Ni$_2$MgAs$_2$ [C2/m, monoclinic] by r2SCAN -> R(450 nm) 46 %, R(550 nm) 47 %, R(633 nm) 49 %, R(650 nm) 49 %
Cu5P [Cmmm] by r2SCAN -> CIELAB lightness L* 77, a* (CIELAB colour) 6, CIELAB b* 2, CIELAB chroma C* 6
ErPrNa$_2$Se$_4$ [P2/m, monoclinic] by r2SCAN+rVV10 -> electron density-of-states effective mass 0.93 m0, effective density of states at the conduction band edge at 300 K 2.3e+19 cm^-3, splitting between the lowest and second-lowest conduction bands 0.06 eV, effective mass of holes 0.93 m0, DOS effective mass m*$_{DOS}$ (holes) 1.6 m0, N$_V$ (300 K) 5.1e+19 cm^-3
Sn$_2$Al$_3$NiY$_3$ [P$\bar{6}$2m, hexagonal] by r2SCAN -> mean interband ε″ (800–2500 nm) 18
ordered SrHf$_{0.5}$Zr$_{0.5}$As$_2$ [P2/m, monoclinic] by r2SCAN -> R(450 nm) 26 %, R(550 nm) 41 %, R(633 nm) 44 %, R(650 nm) 44 %
SnY$_4$C$_2$S [P$\bar{6}$m2, hexagonal] by HSE06 -> calculated electronic band gap E$_g$ with SOC included 0.00 eV
LaSrO$_2$Br [Cmcm, orthorhombic] by r2SCAN -> electron density-of-states effective mass 0.61 m0, effective density of states at the conduction band edge at 300 K 1.2e+19 cm^-3, splitting between the lowest and second-lowest conduction bands 0.68 eV, effective mass of holes 2.1 m0, DOS effective mass m*$_{DOS}$ (holes) 8.5 m0, N$_V$ (300 K) 6.2e+20 cm^-3
Ba4RhAu2 [C2/m] by r2SCAN -> magnetisation μ$_{0M}$ 0.012 T, spin polarisation at the Fermi level -5 %
TiTlK$_2$Br$_6$ [P$\bar{1}$, triclinic] by r2SCAN+U+rVV10 -> hole effective mass m$_h$* at 4° to the [10$\bar{1}$] axis 3.2 m0, hole effective mass m$_h$* at 17° to the [011] axis 5.7 m0, hole effective mass m$_h$* at 14° to the [1$\bar{1}$1] axis 14 m0
ordered Rb$_{0.25}$Na$_{0.75}$O$_2$ [I4/mmm, tetragonal] by HSE06 -> magnitude of the largest O magnetic moment within atomic spheres 0.32 Bohr magnetons
Sc3Co8Cu [R3m] by r2SCAN -> E$_{form}$ -0.2 eV atom⁻¹
Sc$_2$SbS [R$\bar{3}$m, rhombohedral] by r2SCAN -> mean interband ε″ (800–2500 nm) 14
Cr2VSe4 [C2/m] by r2SCAN -> elastic modulus c$_{44}$ 53.5 GPa, elastic modulus c$_{55}$ 46.3 GPa, elastic modulus c$_{66}$ 49.3 GPa, elastic modulus c$_{15}$ -12.7 GPa, elastic modulus c$_{25}$ 5.5 GPa, elastic modulus c$_{35}$ 6.1 GPa
monoclinic K2TiOS2 [No. 15] by r2SCAN -> closest Ti–O contact distance 1.70 Å, closest Ti–S contact distance 2.39 Å, closest K–O contact distance 2.63 Å
Ni3CuO [Pm-3m] by r2SCAN -> net magnetization 0.0 Bohr magnetons per atom
Ga$_8$Pd$_3$Ca$_3$ [Immm, orthorhombic] by r2SCAN -> C$_{abs}$/V of a small sphere in water (400–700 nm) 14 μm²/μm³, C$_{abs}$/V of a small sphere in water (700–1350 nm) 4.9 μm²/μm³